Calculations on interstitial Ir in α-quartz SiO2 (P3221) (net spin 0 μB at charge -1 and 1 μB at charge -2, in a metastable form at charge -1) with HISS (remark: such values missed their lab check) yield a lattice relaxation energy in charge state -1, starting from the relaxed structure of charge state -2 of 1.44 eV, a dimensionless Huang–Rhys coupling constant S for the defect relaxing in charge state -1 from its charge -2 geometry of 59, an effective phonon energy at charge -1, -1/-2 configuration coordinate of 20 meV, a lattice relaxation energy in charge state -2, starting from the relaxed structure of charge state -1 of 1.73 eV, a dimensionless Huang–Rhys coupling constant S for the defect relaxing in charge state -2 from its charge -1 geometry of 72 and an effective phonon energy at charge -2, -1/-2 configuration coordinate of 20 meV.
Calculations on a hydrogen–fluorine defect pair (H$_{i}$–F$_{i}$) in baddeleyite-type hafnium(IV) oxide (μ$_{tot}$(q = 0) = 0 μB, μ$_{tot}$(q = -1) = 1 μB) with r²SCAN (remark: one charge is never the lowest (negative U); one charge would lose its carrier to a band; such values missed their lab check) yield a lattice relaxation energy in charge state 0, starting from the relaxed structure of charge state -1 of 0.71 eV, a dimensionless Huang–Rhys coupling constant S for the defect relaxing in charge state 0 from its charge -1 geometry of 17, an effective phonon energy at charge 0, 0/-1 configuration coordinate of 32 meV and an effective phonon energy at charge -1, 0/-1 configuration coordinate of 20 meV.
With DD-r²SCAN, we obtain for substitutional phosphorus on the silicon site (P$_{Si}$) in β-trisilicon tetranitride (spin magnetic moments of 1 and 0 μB in charge states 0 and -1, respectively, metastable in charge state 0) (remark: one charge is never the lowest (negative U); it has rearranged away from the named sites; such values missed their lab check) a lattice relaxation energy in charge state 0, starting from the relaxed structure of charge state -1 of 2.33 eV and a lattice relaxation energy in charge state -1, starting from the relaxed structure of charge state 0 of 2.77 eV.
Calculations on the arsenic–vacancy pair (E center) (V$_{Si}$–As$_{Si}$) in diamond cubic elemental silicon (μ$_{tot}$(q = 0) = 1 μB, μ$_{tot}$(q = -1) = 0 μB) with DD-r²SCAN (remark: the spin is unsure; a lower electronic state was found; such values missed their lab check) yield a lattice relaxation energy in charge state 0, starting from the relaxed structure of charge state -1 of 0.30 eV, a dimensionless Huang–Rhys coupling constant S for the defect relaxing in charge state 0 from its charge -1 geometry of 18, an effective phonon energy at charge 0, 0/-1 configuration coordinate of 17 meV, a lattice relaxation energy in charge state -1, starting from the relaxed structure of charge state 0 of 0.28 eV, a dimensionless Huang–Rhys coupling constant S for the defect relaxing in charge state -1 from its charge 0 geometry of 18 and an effective phonon energy at charge -1, 0/-1 configuration coordinate of 15 meV.
Calculations on a vacancy–oxygen defect pair (V$_{Si}$–O$_{C}$) in 4H-carborundum (P6$_{3}$mc, #186) (hexagonal C site plus cubic (k) Si site, M(q = -1) = 1 μ_B, M(q = -2) = 0 μ_B) with r²SCAN (remark: such values missed their lab check) yield a lattice relaxation energy in charge state -1, starting from the relaxed structure of charge state -2 of 0.29 eV, a dimensionless Huang–Rhys coupling constant S for the defect relaxing in charge state -1 from its charge -2 geometry of 4.0, an effective phonon energy at charge -1, -1/-2 configuration coordinate of 62 meV, a lattice relaxation energy in charge state -2, starting from the relaxed structure of charge state -1 of 0.35 eV, a dimensionless Huang–Rhys coupling constant S for the defect relaxing in charge state -2 from its charge -1 geometry of 4.5 and an effective phonon energy at charge -2, -1/-2 configuration coordinate of 69 meV.
With HSE06, we obtain for substitutional germanium on the nitrogen site (Ge$_{N}$) in alpha-gallium mononitride (spin magnetic moments of 0 and 1 μB in charge states +5 and +4, respectively, metastable in charge state +4) (remark: it has rearranged away from the named sites; the same atoms are lower as another defect; one charge is never the lowest (negative U); an unsure charge correction; from an extrapolated curve; such values missed their lab check) a lattice relaxation energy in charge state +4, starting from the relaxed structure of charge state +5 of 1.53 eV and a dimensionless Huang–Rhys coupling constant S for the defect relaxing in charge state +4 from its charge +5 geometry of 49.
With HSE06, we obtain for Fe on Al's site in alpha-Al2O3 (R-3c) (net spin 2 μB at charge +1 and 3 μB at charge 0, in a metastable form at charge 0) (remark: a lower electronic state was found; such values missed their lab check) a lattice relaxation energy in charge state +1, starting from the relaxed structure of charge state 0 of 1.22 eV, a dimensionless Huang–Rhys coupling constant S for the defect relaxing in charge state +1 from its charge 0 geometry of 16, an effective phonon energy at charge +1, +1/0 configuration coordinate of 65 meV, a lattice relaxation energy in charge state 0, starting from the relaxed structure of charge state +1 of 1.43 eV, a dimensionless Huang–Rhys coupling constant S for the defect relaxing in charge state 0 from its charge +1 geometry of 19 and an effective phonon energy at charge 0, +1/0 configuration coordinate of 67 meV.